Computed values

With DD-PBE0 on r2SCAN geometries, we obtain for an extra Sb atom in organosilicate glass (SiCOH) with two methyl groups to three Si (charge -1, Fermi level at mid-gap, mean over cells' lowest sites) (remark: not checked against measurements; the glass is a bond-switching model) an E_sol vs. isolated Sb atom of 2.10 eV.
Calculations on a tungsten atom occupying a tantalum lattice site (WTa) in N3Ta4 (I4/mmm) (ordered alloy, lowest-energy inequivalent site) with PBEsol on r2SCAN geometries (remark: not checked against measurements) yield a defect formation energy of dissolved W, chemical potentials fixed by bulk W and bulk Ta of 1.35 eV.
With PBEsol on r2SCAN geometries, we obtain for a copper atom occupying a silicon lattice site (CuSi) in Si2Ta (P6222) (chemical potentials bounded by the elemental phases or spontaneous vacancy formation, competing compounds not considered) (remark: not checked against measurements) a Cu impurity formation energy in the Ta-rich limit, referenced to bulk Cu of 0.05 eV and a Cu impurity formation energy in the Si-rich limit, referenced to bulk Cu of 0.92 eV.
Calculations on an extra Ir atom in amorphous Ti42C17N41 (relaxed from the largest voids, mean over sites) with RPBE on r2SCAN geometries (remark: not checked against measurements; a learned potential made the glass) yield an insertion energy relative to bulk Ir of 0.96 eV.
With optB86b-vdW on r2SCAN geometries, we obtain for a gold atom occupying a hafnium lattice site (AuHf) in HfN (Fm-3m) (remark: not checked against measurements) a defect formation energy of dissolved Au, chemical potentials fixed by bulk Au and bulk Hf of 6.00 eV.
Calculations on the V_Al–O complex in AlSc (Pm-3m) (O with 1 Al and 4 Sc neighbors, including Al vacancy formation, chemical potentials from gaseous O2 for O and the pure element for Al) with r²SCAN (remark: not checked against measurements) yield a dissolution energy neglecting zero-point vibrations of -4.11 eV and a heat of solution with zero-point correction of -4.08 eV.
With rev-vdW-DF2 on r2SCAN+rVV10 geometries, we obtain for one He atom in compacted amorphous SiO2 (most stable location in one simulation box, center-to-nearest-atom distance in undisturbed glass: 3.02 Å, shortest contact: He···O 3.03 Å) (remark: not checked against measurements; the glass is a bond-switching model) an E(host + dissolved gas) − E(host) − E(free gas) of -0.07 eV.
Calculations on a silver atom occupying a tantalum lattice site (AgTa) in CTa2 (P-3m1) with r²SCAN (remark: not checked against measurements) yield a defect formation energy of dissolved Ag, chemical potentials fixed by bulk Ag and bulk Ta of 4.03 eV.
Calculations on an interstitial fluorine atom (F_i) in Ag (Fm-3m) (most favorable site, F 6-fold coordinated to Ag, μ_F referenced to HF consumed and H2 formed) with RPBE on rescaled r2SCAN geometries (remark: not checked against measurements) yield a dissolution energy neglecting zero-point vibrations of 1.85 eV and a solution energy including r2SCAN zero-point energy of 1.79 eV.
Calculations on Al_i in amorphous Zn2SiO4 (q = +1, midgap Fermi level, mean over the most stable site in each supercell) with r²SCAN (remark: not checked against measurements; a learned potential made the glass; charge or spin leaves the guest in some cells) yield an insertion energy relative to bulk Al of -3.87 eV and an E_sol vs. isolated Al atom of -7.45 eV.
Calculations on one He atom in a-SiN:H with 20 at.% H (Si44N62H26 model) (most stable location in one simulation box, center-to-nearest-atom distance in undisturbed glass: 2.18 Å, shortest contact: He···H 2.25 Å) with PBE0-D3(BJ) on r2SCAN+rVV10 geometries (remark: not checked against measurements; the glass is a bond-switching model) yield an E(host + dissolved gas) − E(host) − E(free gas) of 0.04 eV.
Calculations on a molybdenum atom occupying a tantalum lattice site (MoTa) in N2TaTi (I41/amd) (ordered alloy) with r²SCAN (remark: not checked against measurements) yield a defect formation energy of dissolved Mo, chemical potentials fixed by bulk Mo and bulk Ta of 1.24 eV.